First-principles data

PBE predicts that SnSi5C6 (P31m, trigonal) has a K0 of 196 GPa.
revPBE+D3 gives Cu substituting for Pb in a sheet of PbSn3O4 (1 in 4) (remark: doubtful) a total magnetization of the cell of 1 Bohr magnetons.